monoclinic CoNi7Si3Ge (Pm)
functional: PBEsol
energy of formation: -0.56 eV per atom

SnZnO2 (P4/nmm)
functional: rev-vdW-DF2
energy of formation: -1.32 eV per atom

monoclinic GeCSi6 (Cm)
functional: BLYP
remark: doubtful: it includes the strain energy of another functional's geometry
energy of formation: 0.20 eV per atom

orthorhombic strontium hafnium lead oxide Sr2HfPbO6 (Pmm2)
functional: r2SCAN
remark: doubtful: it includes the strain energy of another functional's geometry
energy of formation: -2.78 eV per atom

orthorhombic bismuth tantalum oxide BiTaO4 (Cmmm)
functional: AM05
energy of formation: -2.08 eV per atom

hexagonal Mg4As2Te (P-6m2)
functional: r2SCAN
energy of formation: -0.61 eV per atom

rhombohedral In6AlP5As2 (R3m)
functional: PBEsol
energy of formation: -0.23 eV per atom

gallium selenide GaSe, two-dimensional (2D) nanosheet
functional: LDA
energy of formation: -0.52 eV per atom

K3Na2Br5 (I4/mmm)
functional: PBEsol
energy of formation: -1.75 eV per atom

rhombohedral manganese zinc oxide Mn7ZnO12 (R-3)
functional: PBE+U
energy of formation: -1.85 eV per atom

tetragonal lutetium palladium silicide LuPd2Si2 (I4/mmm)
functional: PBEsol
energy of formation: -0.94 eV per atom

Sr2HfRuO6 (C2/m)
functional: LDA
remark: doubtful: it includes the strain energy of another functional's geometry
energy of formation: -2.96 eV per atom

orthorhombic titanium cobalt nickel silicide TiCo2NiSi2 (Pmn2_1)
functional: PBE
energy of formation: -0.61 eV per atom

orthorhombic BAl3P2As2 (Pmm2)
functional: SevenNet-l3i5 (machine-learned potential)
energy of formation: -0.35 eV per atom

rhombohedral intermetallic RhAl3 (R-3m)
functional: r2SCAN
energy of formation: -0.43 eV per atom

MoSBr (F-43m)
functional: SevenNet-l3i5 (machine-learned potential)
energy of formation: -0.83 eV per atom